Calculated properties

| compound | method | remark | thermochemical threshold energy at 0 K [eV] |
|---|---|---|---|
| gas-phase ion-pair formation e⁻ + SiF4(NMe3) → SiF3(NMe3)⁺ + F⁻ + e⁻ | PBE0-D3(BJ)//ωB97X-D3(BJ) | not checked against measurements | 8.25 |
| O⁺ fragment ion production via e⁻ + MoO2Cl(OH) → MoOCl(OH) + O⁺ + 2e⁻ in the gas phase | r2SCAN-D4//ωB97X-D3(BJ) | not checked against measurements | 20.29 |
| gas-phase electron–MoClBr2 collision process yielding the MoBr2⁺ fragment ion, a neutral Cl atom and 2 free electrons | r2SCAN-D4//ωB97X-D3(BJ) | not checked against measurements | 12.32 |
| gas-phase dissociative electron attachment e⁻ + InMe3(NH3) → InMe2(NH3)⁻ (as loosely held pieces) + CH3 | ωB97M-V//ωB97X-D3(BJ) | not checked against measurements | 1.95 |